Computed values

formula, symmetry, method, remark, alloy formation enthalpy from the Immm parent compounds Mg₂Pd₂Al and Mg₂Au₂Al [meV atom⁻¹]
Mg2PdAuAl, C2/c, WC, doubtful: it includes the strain energy of another functional's geometry, -15.67